{"compound": "Cu3TaTe4", "space_group": "I-42m", "method": "HSE06", "calculated smallest direct gap [eV]": 1.07, "calculated SOC-corrected band gap [eV]": 0.54}
{"compound": "LiCaAsO₄", "space_group": "Cmcm", "method": "r²SCAN", "crystallographic density D_x [g cm⁻³]": 3.50, "decomposition energy ΔE_d (compound minus competing phases) [meV/atom]": 31, "E_coh [eV/atom]": 4.87}
{"compound": "Ti₂Ni₃Si", "space_group": "P6₃/mmc", "method": "r²SCAN", "crystallographic density D_x [g cm⁻³]": 6.71, "decomposition energy ΔE_d (compound minus competing phases) [meV/atom]": 19, "E_coh [eV/atom]": 5.30, "density of states at the Fermi energy [per eV per atom]": 0.86}
{"compound": "gallium(III) telluride", "space_group": "Cc", "method": "r2SCAN+rVV10", "crystallographic density D_x [g cm⁻³]": 5.54, "decomposition energy ΔE_d (compound minus competing phases) [meV/atom]": 9, "E_coh [eV/atom]": 3.09, "experiment": "Ga2Te3 (F-43m): cohesive energy 3.04 eV per atom (heats of formation); Ga2Te3 (sphalerite, F-43m): density 5.75 g/cm³"}
{"compound": "La₇Ga₁₆OsO₃₆", "space_group": "Cm", "method": "HSE06", "calculated smallest direct gap [eV]": 2.28}
{"compound": "Ti₃SnO₈", "space_group": "P2", "method": "r2SCANh", "magnetic moment per atom [μB per atom]": 0.0}
{"compound": "3R-zinc indium sulfide", "method": "G0W0@r2SCAN (with r2SCAN's spin-orbit coupling added)", "calculated minimum direct band gap (G0W0+SOC) [eV]": 1.35, "calculated offset of the smallest direct gap above the band gap in G0W0 with SOC [eV]": 0.00}
{"compound": "(112)-oriented Ir₃Si surface", "space_group": "I4/mcm", "method": "r²SCAN", "work function φ [eV]": 5.1}
{"compound": "Mg₄Zn₁₂Se₁₅S", "space_group": "Cm", "method": "r2SCANh", "calculated SOC-corrected band gap [eV]": 2.69, "crystallographic density D_x [g cm⁻³]": 4.66, "decomposition energy ΔE_d (compound minus competing phases) [meV/atom]": 17}
{"compound": "(001)-oriented TbFeSi₂ surface", "space_group": "P2₁/m", "method": "r²SCAN", "work function φ [eV]": 4.5}
{"compound": "GaGeO₃", "space_group": "P3̄1m", "method": "r²SCAN", "bulk modulus B [GPa]": 137}
{"compound": "Nb2Te2Se", "space_group": "C2/m", "system": "(100) surface", "method": "r²SCAN", "OH adsorption energy using the regularized-restored SCAN (r²SCAN) functional [eV]": -0.14, "OOH adsorption energy using the regularized-restored SCAN (r²SCAN) functional [eV]": 3.23, "adsorption energy of OH relative to that of OOH at the r²SCAN level [eV]": -3.371}